We ran harmonic transition-state theory on RPBE//rev-vdW-DF2 on the surface reaction Mo((CH3)3CN)2Cl2(a) → Mo(CH3C(CH2)(CH3)N)((CH3)3CN)Cl2(a) + H(a) on Mo(110) with a preadsorbed Si density of 11.4 nm⁻² (supercell area of 1.75 nm²) (remark: the surface itself rearranges; may be too fast, as any rise to the separated fragments isn't counted) and found that its log10 of the reactive uptake coefficient per gas-surface collision at T = 300 °C is -26.6.